Within PBEsol, PdAuAgCu in P4mm is found to have an average DOS within approximately ±0.2 eV of the Fermi level of 0.330 states/eV per atom, a mean magnitude of the group velocity on the Fermi surface of 8.006 10⁵ m/s, a Voigt–Reuss–Hill shear modulus of 42.87 GPa, a Young's modulus E in the Hill approximation of 118.3 GPa, a C11 of 222.3 GPa and a C12 of 115.7 GPa.

Within AM05, trigonal CuScMgP2 in P3m1 is found to have an average DOS within approximately ±0.2 eV of the Fermi level of 0.094 states/eV per atom.

Within r2SCAN+rVV10, hexagonal BP in P6_3/mmc (pressure: 2 GPa) is found to have an average DOS within approximately ±0.2 eV of the Fermi level of 0.248 states/eV per atom and a mean magnitude of the group velocity on the Fermi surface of 11.21 10⁵ m/s.

Within OFR2, rock-salt HfN in Fm-3m (-1.2% uniaxial strain along [111]) is found to have an average DOS within approximately ±0.2 eV of the Fermi level of 0.295 states/eV per atom, a mean magnitude of the group velocity on the Fermi surface of 10.97 10⁵ m/s, a strain energy per atom of 1.892 meV atom⁻¹ and a σ_uniaxial (tensile > 0) of -4.270 GPa.

orthorhombic Al2Mo in Cmmm (fixed TaAl2 cell) was studied in optB86b-vdW, where its average DOS within approximately ±0.2 eV of the Fermi level equals 0.823 states/eV per atom.

hexagonal SnCuZr in P-6m2 was studied in PBEsol, where its average DOS within approximately ±0.2 eV of the Fermi level equals 0.422 states/eV per atom, its Voigt–Reuss–Hill shear modulus equals 66.96 GPa, its Young's modulus E in the Hill approximation equals 169.6 GPa, its directionally averaged bare plasma frequency equals 1.741 eV, its ħω_p,ab equals 1.601 eV and its c-axis unscreened plasma energy equals 1.992 eV.

Within vdW-DF, orthorhombic Mo2VTiN2 in Imm2 is found to have an average DOS within approximately ±0.2 eV of the Fermi level of 0.549 states/eV per atom.

CuAgBi in P63mc (on the lattice of CuInBi) was studied in PBEsol, where its average DOS within approximately ±0.2 eV of the Fermi level equals 0.434 states/eV per atom.

Within LDA, tetragonal Au2Ti in I4/mmm (uniaxially strained by +2.4% along [100]) is found to have an average DOS within approximately ±0.2 eV of the Fermi level of 0.682 states/eV per atom, a mean magnitude of the group velocity on the Fermi surface of 1.766 10⁵ m/s, a highest spin moment of any atom of 0.000 Bohr magnetons, a strain energy per atom of -0.077 meV atom⁻¹ and a σ_uniaxial (tensile > 0) of -0.081 GPa.

Within LDA, tetragonal Al5CuLa in P4/mmm is found to have an average DOS within approximately ±0.2 eV of the Fermi level of 0.376 states/eV per atom.

Within LDA, Nb2PtCu in I4/mmm is found to have an average DOS within approximately ±0.2 eV of the Fermi level of 0.681 states/eV per atom and a mean magnitude of the group velocity on the Fermi surface of 5.627 10⁵ m/s.

tetragonal Pt2YCa in P4/mmm (uniaxially strained by +1.5% along [001]) was studied in MS0, where its average DOS within approximately ±0.2 eV of the Fermi level equals 0.432 states/eV per atom, its strain energy per atom equals 1.536 meV atom⁻¹ and its σ_uniaxial (tensile > 0) equals 1.353 GPa.

Within PBEsol, beta-Sn in I41/amd is found to have an average DOS within approximately ±0.2 eV of the Fermi level of 0.468 states/eV per atom, a mean magnitude of the group velocity on the Fermi surface of 12.80 10⁵ m/s, a directionally averaged bare plasma frequency of 9.114 eV, a ħω_p,ab of 9.384 eV, a c-axis unscreened plasma energy of 8.548 eV and a product of resistivity and electron mean free path, averaged over directions of 8.373 10⁻¹⁶ Ω m².

Within PBEsol, rhombohedral TiLuN2 in R-3m (fixed YTiN2 cell) is found to have an average DOS within approximately ±0.2 eV of the Fermi level of 0.350 states/eV per atom, a mean magnitude of the group velocity on the Fermi surface of 5.515 10⁵ m/s, a directionally averaged bare plasma frequency of 5.337 eV, a ħω_p,ab of 5.280 eV, a c-axis unscreened plasma energy of 5.448 eV and a product of resistivity and electron mean free path, averaged over directions of 10.58 10⁻¹⁶ Ω m².

tetragonal Hf3CO2 in I4/mmm (fixed Hf3CN2 cell) was studied in BEEF-vdW, where its average DOS within approximately ±0.2 eV of the Fermi level equals 0.362 states/eV per atom.

δ-Al3Ni2 in P-3m1 (-2% uniaxial strain along [11-20]) was studied in HSE06, where its average DOS within approximately ±0.2 eV of the Fermi level equals 0.204 states/eV per atom, its strain energy per atom equals 3.693 meV atom⁻¹ and its σ_uniaxial (tensile > 0) equals -4.496 GPa.

tetragonal CuAg2Mo in I4/mmm was studied in HSE06, where its average DOS within approximately ±0.2 eV of the Fermi level equals 0.642 states/eV per atom and its mean magnitude of the group velocity on the Fermi surface equals 3.637 10⁵ m/s.

hexagonal InSc4C2S in P-6m2 was studied in LDA, where its average DOS within approximately ±0.2 eV of the Fermi level equals 0.372 states/eV per atom.

Within LAK, hexagonal SnLiP in P6_3mc is found to have an average DOS within approximately ±0.2 eV of the Fermi level of 0.272 states/eV per atom.

Within PBEsol, Y5In in P4/mmm is found to have an average DOS within approximately ±0.2 eV of the Fermi level of 1.268 states/eV per atom, a Voigt–Reuss–Hill shear modulus of 26.51 GPa, a Young's modulus E in the Hill approximation of 66.92 GPa, a C11 of 79.29 GPa, a C12 of 19.78 GPa and a C13 of 39.90 GPa.

Within LDA, Sn3Pb2Si3 in Amm2 (at 1 GPa) is found to have an average DOS within approximately ±0.2 eV of the Fermi level of 0.134 states/eV per atom.

tetragonal CuZr4Hf in P4/mmm (fixed HfZr4Ag cell) was studied in r²SCAN, where its average DOS within approximately ±0.2 eV of the Fermi level equals 1.120 states/eV per atom.

Within MS2, rhombohedral Al3VZr2 in R-3m (uniaxially strained by +1.2% along [0001]) is found to have an average DOS within approximately ±0.2 eV of the Fermi level of 0.725 states/eV per atom, a spin polarization around the Fermi energy of -1.42 % and a highest spin moment of any atom of 1.246 Bohr magnetons.

tetragonal Ti4C in I4_1/amd was studied in optB88-vdW, where its average DOS within approximately ±0.2 eV of the Fermi level equals 1.165 states/eV per atom.